DFT results

neutral Cl atom interacting with a neutral Au atom in vacuum, lowest electronic state found, classical scattering by the repulsive part of the potential, Cl striking Au at rest, by laboratory energy by scalar-relativistic r²SCAN (remark: not checked against measurements) -> nuclear stopping cross section at 118 eV 127 eV Å², nuclear stopping cross section at 354 eV 242 eV Å², nuclear stopping cross section at 1180 eV 444 eV Å², nuclear stopping cross section at 3540 eV 684 eV Å²
neutral Br atom interacting with a neutral La atom in vacuum, lowest electronic state found, classical scattering by the repulsive part of the potential, Br striking La at rest, by laboratory energy by scalar-relativistic r²SCAN (remark: not checked against measurements) -> nuclear stopping cross section at 158 eV 406 eV Å², nuclear stopping cross section at 473 eV 744 eV Å², nuclear stopping cross section at 1575 eV 1330 eV Å², nuclear stopping cross section at 4726 eV 2110 eV Å²
neutral Ti atom interacting with a neutral Ga atom in vacuum, lowest electronic state found, classical scattering by the repulsive part of the potential, Ti striking Ga at rest, by laboratory energy by scalar-relativistic r²SCAN (remark: not checked against measurements) -> nuclear stopping cross section at 169 eV 293 eV Å², nuclear stopping cross section at 506 eV 521 eV Å², nuclear stopping cross section at 1687 eV 882 eV Å², nuclear stopping cross section at 5060 eV 1360 eV Å²
neutral As atom interacting with a neutral Ba atom in vacuum, lowest electronic state found, classical scattering by the repulsive part of the potential, Ba striking As at rest, by laboratory energy by scalar-relativistic r²SCAN (remark: not checked against measurements) -> nuclear stopping cross section at 283 eV 683 eV Å², nuclear stopping cross section at 850 eV 1260 eV Å², nuclear stopping cross section at 2833 eV 2280 eV Å², nuclear stopping cross section at 8499 eV 3570 eV Å²